Simulation summary

trigonal MgCd2ZnS4 [P3m1, #156], under biaxial strain of +1.5% in the (0001) plane, other dimensions fixed / HSE06@PBE / theoretical minimum direct band gap 2.570 eV
ilmenite CdSnO3, uniaxial strain ∥ [0001]: +3% / DFT (LDA) / energy difference ΔE with respect to the unstrained lattice 4.334 meV per atom / applied uniaxial stress (σ > 0 for tension) 3.947 GPa